r2SCAN gives Zr3Ti2Ir3 (P63/mcm, hexagonal) an energy of formation of -0.88 eV/atom.

PBEsol gives Rb2InBiBrCl5 (P1, triclinic) an energy of formation of -1.38 eV/atom.

SevenNet-l3i5 (machine-learned potential) gives SnGeSSe (P21/m) (remark: doubtful: it includes the strain energy of another functional's geometry) an energy of formation of -0.33 eV/atom.

LDA gives Y2VRh3 (R-3m) (remark: doubtful: it includes the strain energy of another functional's geometry) an energy of formation of -0.69 eV/atom.

HSE06 gives Ta3Mo (P21/m) (remark: doubtful: it includes the strain energy of another functional's geometry) an energy of formation of -0.13 eV/atom.

PBEsol predicts that Y3NbO7 (C2221, orthorhombic) has an energy of formation of -3.48 eV/atom.

SevenNet-0 (machine-learned potential) gives ordered Rb0.5K0.5BiO2 (C2, monoclinic) an energy of formation of -1.41 eV/atom.

HSE06 predicts that La5ZnPb3 (P63/mcm, hexagonal) has an energy of formation of -0.69 eV/atom.

r2SCAN predicts that KAuC2 (P4/mmm, tetragonal) has an energy of formation of 0.07 eV/atom.

PET-OMat-S (machine-learned potential) gives Li2Ba2ZrS5 (C2/m) an energy of formation of -1.75 eV/atom.

WC predicts that CdZn4S2Te3 (Cm) (remark: doubtful: it includes the strain energy of another functional's geometry) has an energy of formation of -0.42 eV/atom.

PBEsol gives TiAlBr6 (R-3, rhombohedral) an energy of formation of -1.21 eV/atom.